[VASP (PBEsol)] tantalum-doped WS2 with a dopant concentration of 10^20.7 cm⁻³, grown at 1100 °C and anion share 0.65: log10 of the hole concentration in cm⁻³ = 20.70, solute supersaturation Δμ = -0.230 eV
[HSE06] Pb2HgO2Cl2 (C2/m): calculated smallest direct gap = 3.34 eV
[PBE] IrPdCuSn (F-43m): D_calc = 12.83 g/cm³, decomposition energy (negative if stable) = 80 meV atom⁻¹, energy of cohesion = 4.61 eV atom⁻¹, density of states at the Fermi level = 0.50 per eV per atom
[r2SCAN] KNaSiF6 (F-43m): calculated band-gap energy = 8.36 eV
[r2SCAN] RbIr2B2 (I4/mmm): magnetic moment per atom = 0.00 μB/atom
[HSE06, with the vacuum from r2SCAN+rVV10] PbGe3Se4 (Pm), (10-2) facet: HSE06 ionization potential = 5.24 eV, E_vac − E_CBM (HSE06, most stable face) = 4.10 eV
[r2SCAN+rVV10] NaSnF3 (R-3): magnetic moment per atom = 0.00 μB/atom
[r2SCAN+rVV10] PoOI2 (P2_1/m), (001) facet: specific surface energy = 0.12 J/m²
[r2SCAN] ReRh2Pt (P4mm): enthalpy of formation = -0.12 eV atom⁻¹
[PBE] RbBaPt4 (F-43m), (311) surface: specific surface energy = 0.80 J/m²
[r2SCAN+rVV10] LaNCl (C2/m): enthalpy of formation = -2.04 eV atom⁻¹
[PBE] Sr2W6P9 (P-62m), no spin: enthalpy of formation = -0.53 eV atom⁻¹
[HSE06+D3] ThCdAsN (R-3m): mean atomic volume = 19.9 Å³ per atom
[Quantum ESPRESSO (PBE, equivalent core)] Si–O–Si dimer capped by NC– on the left and –CN on the right under +0.5% applied strain: N 1s XPS peak shift = -1.76 eV, left-atom Si 2p BE shift = 1.44 eV, Si 2p CLS (right atom) = 1.44 eV
[HSE (33% exact exchange)] sodium-doped SnS with a dopant concentration of 10^18.35 cm⁻³, grown at 380 °C and anion share 1: acceptor binding energy = 0.00140 eV
[PBE] BaIr2 (P6/mmm): D_calc = 11.02 g/cm³, decomposition energy (negative if stable) = -49 meV atom⁻¹, energy of cohesion = 5.60 eV atom⁻¹, density of states at the Fermi level = 1.21 per eV per atom
[r2SCAN] HfZrO2 (P-6): shear modulus μ = 132 GPa, Young's modulus E = 329 GPa
[HSE06] delafossite YCuO2 (R-3m): calculated smallest direct gap = 4.02 eV
[r2SCAN+rVV10] HgGaIO6 (P312): enthalpy of formation = -0.88 eV atom⁻¹
[r2SCAN+rVV10] LaPt3 (Pm-3m), (111) facet: specific surface energy = 1.61 J/m²
[r2SCAN] Ni2Si (Pnma), (102) facet, no spin: vacuum work function = 4.68 eV; vs measured: Ni2Si (Pnma): work function = 4.9 eV
[HSE06 with PBE spin-orbit shift and PBE potential alignment] GaSb grown cation-first on AlGa3Sb4 that is strained by +0.9% (remark: positive if it keeps its carrier in the second material): valence band offset = -0.117 eV, conduction-band discontinuity ΔEC = -0.173 eV
[BEEF-vdW] Sm3Sc3Pd2Pt (P-62m) (remark: 4f moments left out): magnetic moment per atom = 0.00 μB/atom
[VASP (PBE+U)] silver (100) covered by two layers of NiO and then one of NiO at −0.5% strain: Φ = 3.52 eV, energy of ordering = 61.4 meV, work of separation W_sep = 0.456 J/m²